Calculated properties

With r2SCAN meta-GGA, we obtain for Ga4ScSr (P6/mmm) a Sc 3d PDOS per atom integrated over occupied states of 1.7, a scandium 3d band centre (filled states only, Fermi level at zero) of -1.71 eV, a Ga 4s PDOS per atom integrated over occupied states of 1.0, a gallium 4s band centre (filled states only, Fermi level at zero) of -7.09 eV, a Ga 4p PDOS per atom integrated over occupied states of 2.6 and a gallium 4p band centre (filled states only, Fermi level at zero) of -2.74 eV.
With r2SCAN meta-GGA, we obtain for Bi2O7Sn2 (Cc) a Sn 5p PDOS per atom integrated over occupied states of 0.9, a centre of gravity of the occupied Sn 5p states with respect to the top of the valence band of -4.07 eV, an O 2p PDOS per atom integrated over occupied states of 5.0 and a centre of gravity of the occupied O 2p states with respect to the top of the valence band of -2.54 eV.
With r2SCAN+rVV10, we obtain for BaI4Li2 (I-42d) a Ba 5p PDOS per atom integrated over occupied states of 6.0, a centre of gravity of the occupied Ba 5p states with respect to the top of the valence band of -12.28 eV, an I 5p PDOS per atom integrated over occupied states of 5.7 and a centre of gravity of the occupied I 5p states with respect to the top of the valence band of -1.26 eV.
Calculations on CoGaIrTi (F-43m) with r2SCAN meta-GGA yield a Ga 4s PDOS per atom integrated over occupied states of 1.2, a gallium 4s band centre (filled states only, Fermi level at zero) of -7.95 eV, a Ga 4p PDOS per atom integrated over occupied states of 2.6 and a gallium 4p band centre (filled states only, Fermi level at zero) of -4.09 eV.
Calculations on PtRuU4 (P1) with r2SCAN meta-GGA yield a Pt 5d PDOS per atom integrated over occupied states of 8.5 and a platinum 5d band centre (filled states only, Fermi level at zero) of -4.30 eV.
Calculations on Ba2InSe5Tm (Cmc21) with r2SCAN+rVV10 yield a Ba 5p PDOS per atom integrated over occupied states of 6.0, a centre of gravity of the occupied Ba 5p states with respect to the top of the valence band of -12.17 eV, a Tm 5d PDOS per atom integrated over occupied states of 1.8, an In 5s PDOS per atom integrated over occupied states of 1.0, a centre of gravity of the occupied In 5s states with respect to the top of the valence band of -5.97 eV and an In 5p PDOS per atom integrated over occupied states of 1.6.
With r2SCAN meta-GGA, we obtain for InNi5Y12 (Immm) an Y 4d PDOS per atom integrated over occupied states of 2.1, an yttrium 4d band centre (filled states only, Fermi level at zero) of -1.48 eV, a Ni 3d PDOS per atom integrated over occupied states of 8.9, a nickel 3d band centre (filled states only, Fermi level at zero) of -2.04 eV, an In 5s PDOS per atom integrated over occupied states of 1.2 and an indium 5s band centre (filled states only, Fermi level at zero) of -5.61 eV.
With r2SCAN meta-GGA, we obtain for AlMoSc (Imma) a Sc 3d PDOS per atom integrated over occupied states of 1.7, a scandium 3d band centre (filled states only, Fermi level at zero) of -1.59 eV, a Mo 4d PDOS per atom integrated over occupied states of 5.5, a molybdenum 4d band centre (filled states only, Fermi level at zero) of -2.02 eV, an Al 3p PDOS per atom integrated over occupied states of 2.4 and an aluminum 3p band centre (filled states only, Fermi level at zero) of -2.80 eV.
With r2SCAN meta-GGA, we obtain for Ga2S4Sr (Fddd) a Ga 4s PDOS per atom integrated over occupied states of 0.9, a centre of gravity of the occupied Ga 4s states with respect to the top of the valence band of -7.04 eV, a Ga 4p PDOS per atom integrated over occupied states of 1.7, a S 3p PDOS per atom integrated over occupied states of 4.8 and a centre of gravity of the occupied S 3p states with respect to the top of the valence band of -1.81 eV.
With r2SCAN meta-GGA, we obtain for Co6Nb3Ta4 (R-3m) a Ta 5d PDOS per atom integrated over occupied states of 4.1, a tantalum 5d band centre (filled states only, Fermi level at zero) of -2.45 eV, a Nb 4d PDOS per atom integrated over occupied states of 4.4, a niobium 4d band centre (filled states only, Fermi level at zero) of -2.36 eV, a Co 3d PDOS per atom integrated over occupied states of 7.8 and a cobalt 3d band centre (filled states only, Fermi level at zero) of -2.30 eV.
With r2SCAN meta-GGA, we obtain for Cs2NaAlH6 (R-3m) a Cs 5p PDOS per atom integrated over occupied states of 6.0, a centre of gravity of the occupied Cs 5p states with respect to the top of the valence band of -7.76 eV, an Al 3p PDOS per atom integrated over occupied states of 2.2, a centre of gravity of the occupied Al 3p states with respect to the top of the valence band of -2.20 eV, a H 1s PDOS per atom integrated over occupied states of 1.4 and a centre of gravity of the occupied H 1s states with respect to the top of the valence band of -1.61 eV.
With r2SCAN+rVV10, we obtain for CaCl6GeLi2 (C2/c) a Ge 4s PDOS per atom integrated over occupied states of 1.9, a centre of gravity of the occupied Ge 4s states with respect to the top of the valence band of -5.30 eV, a Ge 4p PDOS per atom integrated over occupied states of 1.5, a Cl 3p PDOS per atom integrated over occupied states of 5.6 and a centre of gravity of the occupied Cl 3p states with respect to the top of the valence band of -2.28 eV.
Calculations on Zn2Ga8Al (C2/m) with r2SCAN meta-GGA yield a Zn 3d PDOS per atom integrated over occupied states of 9.9, a zinc 3d band centre (filled states only, Fermi level at zero) of -7.91 eV, a Ga 4s PDOS per atom integrated over occupied states of 1.2, a gallium 4s band centre (filled states only, Fermi level at zero) of -5.90 eV, a Ga 4p PDOS per atom integrated over occupied states of 2.0 and a gallium 4p band centre (filled states only, Fermi level at zero) of -3.87 eV.
Calculations on CrTa2Ti (P4/mmm) with r2SCAN meta-GGA yield a Ti 3d PDOS per atom integrated over occupied states of 2.9, a titanium 3d band centre (filled states only, Fermi level at zero) of -1.25 eV, a Ta 5d PDOS per atom integrated over occupied states of 4.0, a tantalum 5d band centre (filled states only, Fermi level at zero) of -1.93 eV, a Cr 3d PDOS per atom integrated over occupied states of 5.2 and a chromium 3d band centre (filled states only, Fermi level at zero) of -1.57 eV.
Calculations on FeGe4Mn3Y2 (P-4m2) with r2SCAN meta-GGA yield an Y 4d PDOS per atom integrated over occupied states of 2.1, an yttrium 4d band centre (filled states only, Fermi level at zero) of -2.77 eV, a Mn 3d PDOS per atom integrated over occupied states of 5.7, a manganese 3d band centre (filled states only, Fermi level at zero) of -3.09 eV, a Fe 3d PDOS per atom integrated over occupied states of 6.8 and an iron 3d band centre (filled states only, Fermi level at zero) of -2.53 eV.
With r2SCAN meta-GGA, we obtain for Cs2La2O10Ti3 (Fmm2) a Ti 3d PDOS per atom integrated over occupied states of 2.0, a centre of gravity of the occupied Ti 3d states with respect to the top of the valence band of -2.93 eV, an O 2p PDOS per atom integrated over occupied states of 4.9 and a centre of gravity of the occupied O 2p states with respect to the top of the valence band of -2.03 eV.
Calculations on Ga2PPd8 (C2/m) with r2SCAN meta-GGA yield a Pd 4d PDOS per atom integrated over occupied states of 9.3, a palladium 4d band centre (filled states only, Fermi level at zero) of -2.98 eV, a Ga 4s PDOS per atom integrated over occupied states of 1.2, a gallium 4s band centre (filled states only, Fermi level at zero) of -7.08 eV, a Ga 4p PDOS per atom integrated over occupied states of 2.1 and a gallium 4p band centre (filled states only, Fermi level at zero) of -3.80 eV.
Calculations on BiNi (Cmcm) with r2SCAN meta-GGA yield a Ni 3d PDOS per atom integrated over occupied states of 9.0, a nickel 3d band centre (filled states only, Fermi level at zero) of -1.66 eV, a Bi 6s PDOS per atom integrated over occupied states of 1.9, a bismuth 6s band centre (filled states only, Fermi level at zero) of -11.15 eV, a Bi 6p PDOS per atom integrated over occupied states of 3.3 and a bismuth 6p band centre (filled states only, Fermi level at zero) of -3.70 eV.
With r2SCAN meta-GGA, we obtain for Bi2CTi4 (I4/mmm) a Ti 3d PDOS per atom integrated over occupied states of 2.9, a titanium 3d band centre (filled states only, Fermi level at zero) of -2.04 eV, a C 2p PDOS per atom integrated over occupied states of 3.4, a carbon 2p band centre (filled states only, Fermi level at zero) of -4.07 eV, a Bi 6s PDOS per atom integrated over occupied states of 1.7 and a bismuth 6s band centre (filled states only, Fermi level at zero) of -11.77 eV.
With r2SCAN meta-GGA, we obtain for Ba3In3Pt2 (Cmcm) an In 5p PDOS per atom integrated over occupied states of 2.4 and an indium 5p band centre (filled states only, Fermi level at zero) of -2.05 eV.
Calculations on Br5Cs2Ga (I4mm) with r2SCAN+rVV10 yield a Cs 5p PDOS per atom integrated over occupied states of 6.0, a centre of gravity of the occupied Cs 5p states with respect to the top of the valence band of -6.72 eV, a Ga 4s PDOS per atom integrated over occupied states of 1.0, a centre of gravity of the occupied Ga 4s states with respect to the top of the valence band of -6.61 eV, a Ga 4p PDOS per atom integrated over occupied states of 1.6 and a Br 4p PDOS per atom integrated over occupied states of 5.5.
With r2SCAN meta-GGA, we obtain for F6GaLiZn (P42nm) a F 2p PDOS per atom integrated over occupied states of 5.7 and a centre of gravity of the occupied F 2p states with respect to the top of the valence band of -2.29 eV.
With r2SCAN+rVV10, we obtain for C2H6KN4O4P (Fdd2) a K 3p PDOS per atom integrated over occupied states of 6.0, a centre of gravity of the occupied K 3p states with respect to the top of the valence band of -11.26 eV, a C 2p PDOS per atom integrated over occupied states of 1.7, a centre of gravity of the occupied C 2p states with respect to the top of the valence band of -5.81 eV, a P 3p PDOS per atom integrated over occupied states of 1.3 and a centre of gravity of the occupied P 3p states with respect to the top of the valence band of -5.89 eV.
Calculations on Hf2TiNi2 (P4/mbm) with r2SCAN meta-GGA yield a Hf 5d PDOS per atom integrated over occupied states of 3.2, a hafnium 5d band centre (filled states only, Fermi level at zero) of -2.28 eV, a Ti 3d PDOS per atom integrated over occupied states of 2.8, a titanium 3d band centre (filled states only, Fermi level at zero) of -1.29 eV, a Ni 3d PDOS per atom integrated over occupied states of 8.8 and a nickel 3d band centre (filled states only, Fermi level at zero) of -2.45 eV.
With r2SCAN meta-GGA, we obtain for EuGe2O5 (C2/c) a Eu 5d PDOS per atom integrated over occupied states of 0.8, a europium 5d band centre (filled states only, Fermi level at zero) of -6.49 eV, a Eu 4f PDOS per atom integrated over occupied states of 6.8, a europium 4f band centre (filled states only, Fermi level at zero) of -0.23 eV, a Ge 4s PDOS per atom integrated over occupied states of 0.6 and a germanium 4s band centre (filled states only, Fermi level at zero) of -11.29 eV.
With r2SCAN meta-GGA, we obtain for CuPd4Sc2Sn (R-3m) a Sn 5s PDOS per atom integrated over occupied states of 1.4, a tin 5s band centre (filled states only, Fermi level at zero) of -8.06 eV, a Sn 5p PDOS per atom integrated over occupied states of 3.1 and a tin 5p band centre (filled states only, Fermi level at zero) of -3.30 eV.
Calculations on CoY8Zn2 (C2/m) with r2SCAN meta-GGA yield an Y 4d PDOS per atom integrated over occupied states of 2.2, an yttrium 4d band centre (filled states only, Fermi level at zero) of -1.27 eV, a Co 3d PDOS per atom integrated over occupied states of 7.8, a cobalt 3d band centre (filled states only, Fermi level at zero) of -1.96 eV, a Zn 3d PDOS per atom integrated over occupied states of 9.9 and a zinc 3d band centre (filled states only, Fermi level at zero) of -7.23 eV.
With r2SCAN+rVV10, we obtain for C16H24Mn3N22O10 (P-1) a Mn 3d PDOS per atom integrated over occupied states of 5.2, a centre of gravity of the occupied Mn 3d states with respect to the top of the valence band of -2.00 eV, a C 2p PDOS per atom integrated over occupied states of 2.4, a centre of gravity of the occupied C 2p states with respect to the top of the valence band of -6.74 eV, an O 2p PDOS per atom integrated over occupied states of 4.9 and a centre of gravity of the occupied O 2p states with respect to the top of the valence band of -5.33 eV.
With r2SCAN meta-GGA, we obtain for Sc3TiNi4 (P4/mmm) a Sc 3d PDOS per atom integrated over occupied states of 2.0, a scandium 3d band centre (filled states only, Fermi level at zero) of -2.25 eV, a Ti 3d PDOS per atom integrated over occupied states of 2.9, a titanium 3d band centre (filled states only, Fermi level at zero) of -2.41 eV, a Ni 3d PDOS per atom integrated over occupied states of 8.9 and a nickel 3d band centre (filled states only, Fermi level at zero) of -2.25 eV.
With r2SCAN meta-GGA, we obtain for In2N4Sr5 (Cmce) an In 5s PDOS per atom integrated over occupied states of 1.1, an indium 5s band centre (filled states only, Fermi level at zero) of -5.51 eV, an In 5p PDOS per atom integrated over occupied states of 1.7, an indium 5p band centre (filled states only, Fermi level at zero) of -2.41 eV, a N 2p PDOS per atom integrated over occupied states of 4.6 and a nitrogen 2p band centre (filled states only, Fermi level at zero) of -1.86 eV.
With r2SCAN+U, we obtain for Mn2Fe3Cr(PO4)6 (P1) a P 3p PDOS per atom integrated over occupied states of 1.0, a centre of gravity of the occupied P 3p states with respect to the top of the valence band of -5.75 eV, an O 2p PDOS per atom integrated over occupied states of 5.1 and a centre of gravity of the occupied O 2p states with respect to the top of the valence band of -3.57 eV.
With r2SCAN meta-GGA, we obtain for GaMn2Ti (P4/mmm) a Ga 4p PDOS per atom integrated over occupied states of 2.7 and a gallium 4p band centre (filled states only, Fermi level at zero) of -3.28 eV.